DFT results

Task: estimate the r2SCAN+SOC result for a neutral palladium-on-magnesium antisite in SrMgPdZn (R3m) (32-site supercell).
Answer: DOS near EF (about ±0.4 eV) 0.435 states/eV per atom

Task: estimate the MACE-MPA-0 (machine-learned potential) result for La3Y2Bi4Sb (Imm2).
Answer: enthalpy of formation -1.0 eV per atom

Q: What does HSE06 give for a (100) slab of CdHg2SeTe2 (Imm2) (film thickness 11.3 Å) (remark: doubtful: it includes the strain energy of another functional's geometry)?
A: The surface energy γ is 0.2 J m⁻².

Q: What does mBEEF give for a germanium-for-carbon substitution (site 3 of 3) in Sn3Si4C3 (P1) (1-in-9 replacement)?
A: The DOS near EF (about ±0.4 eV) is 0.143 states/eV per atom.

Task: estimate the r2SCAN result for a lead-for-strontium substitution in BaSrMnO4 (I4mm) (1-in-4 replacement).
Answer: calculated maximum bandgap in the neighbourhood of the Fermi energy 0.778 eV and calculated HOMO-LUMO gap 0.778 eV

Q: What does LDA give for an indium-for-thallium substitution (site 1 of 2) in Tl6SI4 (P4/mnc) (1-in-24 replacement) (remark: doubtful: it includes the strain energy of another functional's geometry)?
A: The substitution energy E_sub is 0.2 eV.

Task: estimate the r2SCAN result for the neutral aluminum vacancy (5-fold site) in CaPtPdAl2 (P4/nmm) (30-site supercell).
Answer: average nearest-neighbor outward relaxation at the defect site -0.143 Å and maximum atomic displacement in the host lattice 0.178 Å

Task: estimate the PET-OMat-S (machine-learned potential) result for Pd2Ni3GeSi3 (Amm2).
Answer: compression modulus 154 GPa

Task: estimate the PBEsol result for a sulfur-for-carbon substitution (site 1 of 4) in Hf5ZrC4N2 (P3m1) (1-in-16 replacement).
Answer: substitution energy E_sub 0.8 eV

Task: estimate the sX-LDA result for Be2HgZn3S6 (C2).
Answer: calculated electronic band gap 2.8 eV

Q: What does rSCAN give for a neutral magnesium-on-gold antisite (3-fold site) in MgAuP (P3m1) (vs. pure elements, 24 atoms/cell) (remark: doubtful: it includes the strain energy of another functional's geometry)?
A: The energy of formation is -0.6 eV.

Task: estimate the PET-OMAD-S (machine-learned potential) result for a (110) slab of Mg2Sc2Cu (I4/mmm) (film thickness 4.6 Å).
Answer: surface energy γ 1.0 J m⁻²

Task: estimate the r2SCAN result for a (001) slab of Au6Cu5In (P2/m) (film thickness 13.3 Å).
Answer: nearest-neighbor distance averaged over all atoms 2.666 Å, film thickness t from the outermost nuclear positions 11.29 Å and shortest interatomic distance 2.637 Å

Q: What does LDA give for a nickel-for-chromium substitution in W3Cr (Fm-3m) (1-in-8 replacement)?
A: The DOS near EF (about ±0.4 eV) is 0.657 states/eV per atom.

Q: What does LDA give for a (11-20) slab of ordered MgSe0.5Te0.5 (R-3m) (film thickness 6.0 Å)?
A: The E_vac − E_CBM is 4.4 eV.

Task: estimate the r2SCAN result for an aluminum-for-zinc substitution in LiZn2GaO4 (I-42m) (1-in-8 replacement).
Answer: unit-cell parameter a 4.511 Å, c lattice constant 8.866 Å, mean dopant-site bond length (CN = 4) 1.791 Å and relative change in volume per atom 0.091 %

Task: estimate the PET-OMat-S (machine-learned potential) result for Cl substituting for S (site 7 of 7) in Mg3Pb5S7Se (Cm) (1 in 21).
Answer: substitution energy E_sub -0.7 eV

Q: What does PBEsol give for As substituting for Sb (site 1 of 2) in In6AlP5Sb2 (P1) (1 in 4)?
A: The substitution energy E_sub is -0.4 eV.

Q: What does SevenNet-l3i5 (machine-learned potential) give for a (001) slab of eta-AuSn4 (Ccce) (film thickness 9.8 Å)?
A: The surface energy γ is 0.3 J m⁻².

Task: estimate the HSE06 result for a (100) slab of ScPdCu (Cmcm) (film thickness 6.4 Å).
Answer: WF 4.0 eV

Q: What does r2SCAN give for a (10-10) slab of Al5Si (P-62m) (film thickness 16.9 Å)?
A: The surface energy γ is 1.0 J m⁻².

Q: What does r2SCAN give for Mg8Sb3AsN2 (Amm2)?
A: The crystal density is 4.207 g cm⁻³, the nearest-neighbor distance averaged over all atoms is 2.347 Å, the unit-cell parameter a is 6.031 Å, the unit-cell edge length b is 6.027 Å, the c lattice constant is 14.39 Å and the average nearest-neighbor distance around Sb (CN = 9) is 3.029 Å.

Q: What does r2SCAN+SOC give for a palladium-for-iridium substitution in CsCl-type IrAl (1-in-16 replacement)?
A: The substitution energy E_sub is 0.6 eV.

Task: estimate the PBEsol result for Y2Ge5 (Pmmn).
Answer: Debye temperature derived from elastic moduli 345.6 K

Task: estimate the HSE06 result for a (110) slab of Ti4CoZn3 (P4/mmm) (film thickness 6.4 Å) (remark: doubtful).
Answer: WF 4.0 eV

Task: estimate the r2SCAN+D3(BJ) result for a lithium-for-silicon substitution in orthorhombic silicon(IV) selenide (1-in-12 replacement).
Answer: unit-cell parameter a 5.538 Å, unit-cell edge length b 10.19 Å, c lattice constant 5.855 Å, mean dopant-site bond length (CN = 4) 2.523 Å and relative change in volume per atom -1.761 %

Q: What does r2SCAN give for the (010) surface of Hf3Ti2In (Cmmm) (6.6 Å film)?
A: The nearest-neighbor distance averaged over all atoms is 2.984 Å, the film thickness t from the outermost nuclear positions is 4.394 Å and the shortest interatomic distance is 2.950 Å.

Q: What does AM05 give for a gallium-for-aluminum substitution (next to 9 Al and 3 Cr) in gamma2-Cr5Al8 (1-in-16 replacement)?
A: The DOS near EF (about ±0.4 eV) is 0.872 states/eV per atom, the degree of spin polarisation around EF is -1.71 %, the total magnetic moment per cell is 4.458 Bohr magnetons and the maximum spin magnetic moment on a single atom is 0.793 Bohr magnetons.

Task: estimate the r2SCAN result for a chlorine-for-tellurium substitution (site 2 of 3) in a sheet of dibismuth tritelluride (1-in-18 replacement) (remark: doubtful).
Answer: WF 4.1 eV

Q: What does r2SCAN give for the neutral titanium self-interstitial in Ti6CuAl (P-6m2) (24-site supercell)?
A: The DOS near EF (about ±0.4 eV) is 1.093 states/eV per atom.

Q: What does r2SCAN+D4 give for a neutral In vacancy (site 3 of 3) in In3GaAl3N7 (R3m) (42-atom cell, from the pure elements)?
A: The energy of formation is 5.9 eV.

Task: estimate the r2SCAN result for SrPtO3 (R-3).
Answer: cell volume per atom 14 Å³ per atom